First-principles data

- Ni2 Pd1 Y3 (space group No. 123): DFT (r2SCAN) plasma frequency 5.73 eV, rms Fermi velocity 6.30 ×10⁵ m/s, resistivity times mean free path 9.62 ×10⁻¹⁶ Ω m², lowest plasma frequency 5.71 eV, highest plasma frequency 5.76 eV, resistivity times mean free path along best axis 9.45 ×10⁻¹⁶ Ω m²
- C3 Sc2 W2 (space group No. 12): DFT (r2SCAN) resistivity times mean free path along worst axis 35.7 ×10⁻¹⁶ Ω m²
- Bi1 O4 V1 (space group No. 15): r2SCAN shifted to the HSE06 gap+SOC refractive index at long wavelengths 2.18, electronic permittivity 4.74, refractive index at 589 nm 2.26, birefringence at long wavelengths 0.185, birefringence at 589 nm 0.200, Abbe number 21 [experimental value: refractive index 2.41 (at 671 nm, least principal value)]
- Na2MnHfTe4 (space group P2/m): r2SCAN+rVV10 Curie Weiss temperature -41 K
- Rb1 Sb1 Sn1 Te3 (space group No. 11): r2SCAN+rVV10 mean Bader basin volume (Rb) 30.0 Å³, mean Bader basin volume (Sn) 27.5 Å³, mean Bader basin volume (Sb) 24.6 Å³, mean Bader basin volume (Te) 46.1 Å³
- Co2 Ta2 Ti5 Zn1 (space group No. 127): DFT (r2SCAN) electrons per atom (filled shells, Ti 3d) 3.0, band centre from the Fermi level (filled shells, Ti 3d) -1.80 eV, electrons per atom (filled shells, Ta 5d) 4.0, band centre from the Fermi level (filled shells, Ta 5d) -1.68 eV, electrons per atom (filled shells, Co 3d) 7.9, band centre from the Fermi level (filled shells, Co 3d) -2.50 eV
- Ba1 Se4 Si1 Sn1 (space group No. 11): r2SCAN+rVV10 mean Bader charge (Ba) 1.48 e, mean Bader charge (Sn) 1.01 e, mean Bader charge (Si) 2.28 e, mean Bader charge (Se) -1.19 e
- KAgYBr5 (space group C2/c): r2SCAN+rVV10 formation energy -1.64 eV/atom